First-principles data

HISS predicts that a platinum substitutional on silicon (Pt_Si) in beta-silicon nitride (net spin 0 μB at charge -2 and 1 μB at charge -3) (remark: the spin is unsure) has a mass-weighted displacement ΔQ between the charge states (-2/-3) of 4.35 amu^½ Å and a largest displacement of an atom between the charge states (-2/-3) of 0.58 Å.
ωB97M-V//ωB97X-D3(BJ) predicts that the gas-phase dissociation 2-C5F8⁺ → C2F5⁺ + CF3CC (parent molecule: octafluoro-2-pentyne) (remark: not checked against measurements) has a dissociation energy at 0 K of 2.84 eV.
r2SCAN-D4//ωB97X-D3(BJ) gives the gas-phase ion-pair formation e⁻ + PMe2 → PMe⁺ + CH3⁻ + e⁻ (remark: not checked against measurements) a thermochemical threshold energy at 0 K of 11.81 eV.
r2SCAN+rVV10 gives the reaction [CH3O3S]* + Hf(NMe2)4 → NMe2* + [CH3O3S]Hf(NMe2)3* (Hf(NMe2)4 = tetrakis(dimethylamido)hafnium) at a full inhibitor layer of methanesulfonic acid (bound by MeSO3H → CH3SO3* + ½ H2; 6.1 per nm²), less one molecule per cell, on bare W(110) (1.48 nm² cell) (remark: not checked against measurements; a lower path may exist; an unconfirmed saddle) a transition-state energy (relative to the separated reactants) of 1.27 eV.
HSE06 gives an arsenic substitutional on oxygen (As_O) in tetragonal barium titanium oxide (on the 1b site with 2 Ti neighbours at a mean 2.05 Å) (remark: the perfect host is probably unstable at 0 K; an unsure finite-size correction; the host's gap is unsure; not checked against measurements) a transition level above valence band (+5/+3) of 1.60 eV and a transition level below conduction band (+5/+3) of 1.77 eV.
r2SCAN gives an In atom (bonded to 4 O; to 5 O without the defect; 2.72 Å from the defect) at an O vacancy holding two H (charge +2; as one H on metal and a hydroxyl; the missing O was bonded to 2 In and 2 Zn; nearest metals Zn at 1.9 Å, Zn at 2.0 Å, In at 2.3 Å, In at 2.7 Å and Ga at 3.5 Å) in InGaZnO4 in a low-density amorphous state at 5.24 g/cm³ (remark: not checked against measurements; a learned potential made the glass; without the cell's charged background, about 0.2 eV higher per unit of positive charge; with the core hole its sign may differ) an initial-state In 1s binding-energy shift (relative to its element's mean in the defect-free film) of 0.15 eV and an initial-state In 1s binding-energy shift (relative to the same atom without the defect) of 0.30 eV.
HSE06 on r2SCAN+rVV10 geometries gives a free-standing (001) film of 6 cation layers cut from polar orthorhombic (Pca21) Hf0.5Zr0.5O2 (polar axis c, Hf and Zr in alternate planes, in-plane lattice relaxed, with areas as cut, with 1 × (OH⁻ added on the positive face and H⁺ added on the negative face) per 26 Å² cell) (remark: not checked against measurements; rough, as the bare film leaves this phase) an energy change from the bare film (per pair of charges put on the faces, taking up H2O, negative if favorable) of 1.165 eV.
DD-PBE0 on HSE06 geometries predicts that a phosphorus substitutional on aluminum (P_Al) in α-aluminium oxide (charge -1, spin 1/2, about C3 symmetry, nucleus: Al with 6 O at 1.87 to 1.98 Å, 3.18 Å from the atom with the most spin) (remark: the isotropic part lacks core polarization) has an isotropic ²⁷Al hyperfine coupling a of -6.09 MHz and an axial ²⁷Al hyperfine coupling b (A∥ = a + 2b) of 0.93 MHz.
scalar-relativistic r2SCAN predicts that an isolated pair of neutral B and Mo atoms (lowest electronic state found, spin-unrestricted) has an expectation value of S² (1.5 Å apart) of 1.06 and an expectation value of S² (1.6 Å apart) of 3.78.
HSE06 on r2SCAN geometries predicts that an O atom (bonded to 2 In and 1 Ga at 1.82 to 2.21 Å) in amorphous In-Ga oxide (In:Ga = 1:1) (defect-free, quenched sample 2) (remark: such values missed their lab check; a learned potential made the glass) has a quadrupole coupling C_Q of ¹⁷O of 4.31 MHz.
r2SCAN gives boron-doped wurtzite GaN (16.7% of cation sites) ((0001) film at -1% biaxial strain, one quasi-random Ga40B8N48 cell, uniform polarization reversal through the layered hexagonal structure) (remark: not checked against measurements) a switching barrier of 414.4 meV per formula unit and an energy of the reversed state relative to the start, with the dopants left in place of 5.2 meV per formula unit.
r2SCAN-D4//ωB97X-D3(BJ) gives the unimolecular gas-phase decomposition of Co(OAc) to Co + OAc (remark: not checked against measurements) a bond dissociation energy at 0 K of 3.53 eV.
LAK on r2SCAN geometries predicts that an In atom (neighbours O at 2.08, 2.09, 2.09 and 2.11 Å; nearest metal Zn at 2.99 Å; 2.49 Å from the defect) at an O vacancy (charge +1; the missing O was bonded to 1 In and 4 Zn; nearest metals Zn at 2.0 Å, Zn at 2.0 Å, Zn at 2.0 Å, In at 2.5 Å and Zn at 2.7 Å) in amorphous In-Zn oxide (In:Zn = 1:5) (remark: not checked against measurements; a learned potential made the glass; it may ionize in a larger cell; the isotropic part lacks core polarization; this form is never the stable one in HSE06) has an isotropic ¹¹⁵In hyperfine coupling of 65.0 MHz, a principal ¹¹⁵In hyperfine value (smallest in size) of 59.0 MHz, a principal ¹¹⁵In hyperfine value (middle in size) of 60.0 MHz and a principal ¹¹⁵In hyperfine value (largest in size) of 77.0 MHz.
ωB97M-V//ωB97X-D3(BJ) predicts that the gas-phase dissociative ionization e⁻ + IrCp(CO) → IrCp⁺ + CO + 2 e⁻ (remark: not checked against measurements; a ground state's spin is unsure) has a thermochemical threshold energy at 0 K of 9.15 eV.
PBE0-D3(BJ) gives the gas-phase reaction Ti(OiPr)4 → Ti(OH)(OiPr)3 + propene a magnitude of the transition state's imaginary frequency of 1425 cm-1, a C-H distance in the transition state (breaking bond) of 1.249 Å, a O-C distance in the transition state (breaking bond) of 2.181 Å and a O-H distance in the transition state (forming bond) of 1.455 Å.
LAK on r2SCAN geometries gives an O atom (bonded to 1 In and 3 Zn at 1.96 to 2.17 Å) in amorphous In-Ga-Zn-O (In:Ga:Zn = 5:1:6) (defect-free, quenched sample 2) (remark: such values missed their lab check; a learned potential made the glass) a quadrupole coupling C_Q of ¹⁷O of -1.16 MHz.
optB88-vdW//rev-vdW-DF2 gives the CH2CHCHCH2O/Ru(0001) adsorption system (remark: the same calculation in rev-vdW-DF2 missed its lab check) a formation energy (against CH4(g), H2O(g) and H2(g)) of 2.64 eV.
ωB97M-V without VV10//ωB97X-D3(BJ) gives gaseous BiF3 (name: bismuth trifluoride) a dipole moment of 5.11 D.
scalar-relativistic r2SCAN gives a two-atom system of uncharged Zr and Xe in free space (lowest electronic state found, relative to the separate atoms) (remark: not checked against measurements; r2SCAN's free Zr atom has a configuration that isn't the lowest in CCSD(T)) an interaction energy (1.8 Å apart) of 15.95 eV, an interaction energy (2 Å apart) of 7.805 eV, an interaction energy (2.2 Å apart) of 3.675 eV, an interaction energy (2.4 Å apart) of 1.598 eV, an interaction energy (2.6 Å apart) of 0.616 eV and an interaction energy (2.8 Å apart) of 0.178 eV.
PBEsol gives randomly located titanium vacancy defects (V_Ti) in TiSi2 (titanium disilicide) in Cmcm (3.0 per 100 lattice sites, or 9% of the Ti sites) a typical distance from Ti to the nearest Ti of 3.23 Å, a typical distance from Ti to the nearest Si of 2.55 Å and a typical distance from Si to the nearest Si of 2.43 Å.
HSE06 gives an aluminum substitutional on tin (Al_Sn) in cassiterite (stannic oxide) (charge 0, spin 1/2, about C2v symmetry, nucleus: O with 1 Al at 2.12 Å and 2 Sn at 2.21 Å, with the most spin) an isotropic ¹⁷O hyperfine coupling a of -51.7 MHz, an axial ¹⁷O hyperfine coupling b (A∥ = a + 2b) of -128 MHz, a quadrupole coupling eQVzz/h of ¹⁷O of -12.8 MHz, a field-gradient asymmetry η of 0.01, a net spin on the atom (in its Voronoi cell) of 0.877 electrons and a net s spin on the atom (in its PAW sphere) of 0.013 electrons.
rev-vdW-DF2//r2SCAN+rVV10 predicts that the reaction O-H* + Ru(EtCp)2 → O-Ru(EtCp)* + EtCpH (Ru(EtCp)2 = bis(ethylcyclopentadienyl)ruthenium) at a full inhibitor layer of butanethiol (bound by BuSH + OH* → C4H9S* + H2O; 3.0 per nm²), less one molecule per cell, on hydroxylated m-ZrO2(-111), bridging OH coverage 4.5 nm⁻² (1.33 nm² cell) (remark: not checked against measurements; from a constrained structure, not a true saddle) has a transition-state energy (relative to the separated reactants) of 1.58 eV, an activation barrier (from the adsorbed state) of 2.54 eV and a shift of the transition-state energy by the inhibitor (inhibited less uninhibited surface, each at its best site) of 0.69 eV.
transition-state theory on HSE06-D3(BJ)//r2SCAN+rVV10 predicts that the reaction O-H* + Ru(acac)3 → O-Ru(acac)2* + Hacac (Ru(acac)3 = tris(acetylacetonato)ruthenium) on amorphous MoO3 with 4.1 OH per nm² (a model of molybdenum's native oxide) (1.46 nm² cell, gas at 10 Pa) (remark: r2SCAN+rVV10 missed its lab check on sticking probabilities; an electron probably moves on adsorption; an upper limit; from a constrained structure, not a true saddle; one patch of a glass that a learned potential made; the adsorbed molecule is an ion; with estimated vibrations) has a log10 of the net rate per site in s⁻¹, ignoring competing reactions (150 °C) of -6.3, a log10 of the net rate per site in s⁻¹, ignoring competing reactions (250 °C) of -3.1, a log10 of the net rate per site in s⁻¹, ignoring competing reactions (350 °C) of -1.9 and a log10 of the net rate per site in s⁻¹, ignoring competing reactions (450 °C) of -2.3.
HSE06 gives Al2 C1 Mo3 in P4_132 (r2SCAN structure) a mean Fermi velocity of 2.66 ×10⁵ m/s.
rev-vdW-DF2 predicts that the elementary step Al(CH3CH(CH2)CH3)3F* + RuF4* → Al(CH3CH(CH2)CH3)2F* + Ru(CH3CH(CH2)CH3)F4* on the Al termination of RuAl(100) (remark: the barrier may be too low, as DFT didn't follow the whole path) has a Al-C distance in the transition state (breaking bond) of 2.33 Å, a C-Ru distance in the transition state (forming bond) of 2.40 Å, a magnitude of the transition state's imaginary frequency (rigid slab) of 455 cm-1, a net Bader charge on the adsorbate in the transition state of -3.40 e and a zero-point correction to the forward barrier of 0.01 eV.
LC-ωPBE-D3(BJ)/SMD//B3LYP-D4 predicts that the aqueous cleavage of the Si-H bond of Si(AsH2)(SiH3)(OH)-H (a cluster model of silicon with arsenic) by water (3 further explicit waters, in pure water, associative path) (remark: this method missed its lab check) has a Gibbs energy barrier at 25 °C (largest rise from the reactants or any minimum reached first) of 99.0 kJ/mol and a log10 of the Eyring rate per bond in s⁻¹ (25 °C, in pure water) of -4.6.
RPBE//rev-vdW-DF2 predicts that H2 adsorbed on the Cl-precovered (8.5 nm⁻²), Al/Ni-terminated NiAl(110) surface (0.94 nm² cell) (remark: the same calculation in rev-vdW-DF2 missed its lab check on clean surfaces) has an adsorption energy (negative if bound) of 0.01 eV and a change in adsorption energy from the clean surface (positive if weaker) of 0.00 eV.
PBEsol predicts that polar orthorhombic (Pca21) HfO2 with Ba on 3.12% of the cation sites and compensating vacancies on 1.56% of the O sites (stress-free, one quasi-random Hf31BaO63 cell, single domain, axis 1 the long one and 3 along the polarization as counted from fluorite) (remark: not checked against measurements) has an elastic constant C44 of 88 GPa, an elastic constant C55 of 85 GPa and an elastic constant C66 of 119 GPa.
HSE06 ΔSCF on r2SCAN+rVV10 geometries predicts that an F atom (bonded to Si of the surface) of reacted WF6 (split into F5W (on O) and F (on Si)) on a-SiO2 with OH coverage of 4.1 nm⁻² (coverage 0.69 per nm²) (remark: not checked against measurements; one small patch, and a learned potential made the glass; the surface is metastable, as it has a lower form; other products may be lower) has a core-level F 1s binding-energy shift (relative to F bonded to W in gaseous WF6) of -0.98 eV.
optB86b-vdW on r2SCAN geometries gives tungsten diffusion by exchange with a vacancy in Nb2N (diniobium nitride) in P-31m (on Nb's site, paired with a vacancy of Nb, rich limits set by the pure elements or spontaneous vacancies, ignoring other compounds) (remark: the same calculation in r2SCAN missed its lab check; diffusion in real samples may be far faster) an activation energy of diffusion with equilibrium vacancies (Nb-rich) of 6.47 eV and an activation energy of diffusion with equilibrium vacancies (N-rich) of 4.90 eV.
B2GP-PLYP-D3(BJ)//ωB97X-D3(BJ) predicts that bond scission in a free Ge(SH)3 molecule to form Ge(SH)2 and SH (remark: not checked against measurements) has a bond dissociation energy at 0 K of 1.33 eV.
PBEsol gives the perovskite compound CaTiO3 ((110) film clamped to the lattice of SrRuO3, space group Pna21, pseudocubic axes a ≤ b, single domain at 0 K and fixed strain) (remark: the same calculation in r2SCAN+rVV10 missed its lab check; the cell is polar, so this may be a frozen ferroelectric's response; r2SCAN+rVV10 overestimates undoped CaTiO3's permittivity) a permittivity between fields of ±1 MV/cm (normal to the film) of 177, a polarization induced by 1 MV/cm (normal to the film) of 15.60 μC/cm² and an energy density stored at 1 MV/cm (normal to the film) of 7.25 J/cm³.